Compound  Space group  System  Theory  Remark  Result
YMgAl intermetallic  #189  -  r2SCAN  -  Y-projected mean phonon frequency 121 cm^-1; Mg-projected mean phonon frequency 220 cm^-1; Al-projected mean phonon frequency 229 cm^-1
ordered In₀.₇₅Ga₀.₂₅Te  #121  -  r2SCAN+rVV10  has imaginary modes; may be too low, without LO-TO splitting  highest lattice vibrational frequency 208 cm^-1
rubidium bromate (RbBrO₃)  #160  conduction electrons  r2SCAN+SOC  -  Seebeck coefficient S at T = 300 K and doping concentration 1e+18 cm⁻³ -473 uV/K; Seebeck coefficient S at T = 300 K and doping concentration 1e+19 cm⁻³ -279 uV/K; Seebeck coefficient S at T = 300 K and doping concentration 1e+20 cm⁻³ -118 uV/K; Seebeck coefficient S at T = 300 K and doping concentration 1e+21 cm⁻³ -49 uV/K
gallium niobium fluoride (GaNbF₆)  #148  conduction electrons  HSE06+SOC  The electrons are so heavy that they may hop rather than move in bands, which the calculation assumes  Seebeck coefficient S at T = 900 K and doping concentration 1e+18 cm⁻³ -865 uV/K; Seebeck coefficient S at T = 900 K and doping concentration 1e+19 cm⁻³ -666 uV/K; Seebeck coefficient S at T = 900 K and doping concentration 1e+20 cm⁻³ -468 uV/K; Seebeck coefficient S at T = 900 K and doping concentration 1e+21 cm⁻³ -268 uV/K
hafnium diselenide (HfSe₂)  #166  T = 600 K  r2SCAN+rVV10  -  phonon thermal conductivity along the a axis 5.5 W m-1 K-1; lattice thermal conductivity along [010] 5.5 W m-1 K-1; c-axis lattice thermal conductivity 1.1 W m-1 K-1
Rb2BeF4  Pnma  -  r2SCAN  -  highest lattice vibrational frequency 884 cm^-1; highest Γ-point LO phonon wavenumber 884 cm^-1; mean phonon frequency 280 cm^-1; Debye temperature from the first moment of the phonon density of states 537 K; max. phononic bandgap width 242 cm^-1; ZPVE 52.0 meV/atom
cesium palladium sulfide (Cs₂Pd₃S₄)  #69  T = 300 K  r2SCAN+rVV10  -  median free path ℓ of the phonons that carry heat 13 nm; median speed of heat-carrying phonons 1.7 km/s; median relaxation time τ of the heat carriers 8.9 ps
SC16 copper(I) chloride  -  p-type carriers  HSE06+SOC  -  Seebeck coefficient S at T = 300 K and doping concentration 1e+18 cm⁻³ 652 uV/K; Seebeck coefficient S at T = 300 K and doping concentration 1e+19 cm⁻³ 455 uV/K; Seebeck coefficient S at T = 300 K and doping concentration 1e+20 cm⁻³ 273 uV/K; Seebeck coefficient S at T = 300 K and doping concentration 1e+21 cm⁻³ 134 uV/K